Calculated properties

Task: estimate the PBEsol result for gallium arsenide [F-43m] (pure shear stress on the (111) plane in the [1-10] direction).
Answer: true shear stress τ at γ = 21% 5.64 GPa, true shear stress τ at γ = 24.5% 5.84 GPa, true shear stress τ at γ = 28% 5.85 GPa and true shear stress τ at γ = 31.5% 5.68 GPa

Q: What does RPBE give for calcium oxide [Fm-3m] (pure shear stress on the (111) plane in the [11-2] direction) (remark: past the first instability in r2SCAN)?
A: The true shear stress τ at γ = 42% is 16.1 GPa, the true shear stress τ at γ = 45.5% is 15.9 GPa and the true shear stress τ at γ = 49% is 15.5 GPa.